Calculated properties

Crystal; Space group; Method; Median energy of optical transitions [eV]
KO; Cmce, No. 64; DFT (r2SCAN); 10.05
LiSeAsS; Pm, No. 6; revPBE0; 2.153